First-principles data

We ran RPBE on palladium diffusion along the Σ5 (210)[001] symmetric tilt grain boundary in fcc iridium (remark: the same calculation in r2SCAN missed its lab check) and found that its [001] diffusion activation energy, migration plus any defect formation is 2.89 eV, its [1-20] diffusion activation energy, migration plus any defect formation is 3.04 eV, its activation energy in the easiest direction minus the bulk value is -1.02 eV and its Qgb,min − Q_bulk + E_seg is -1.59 eV.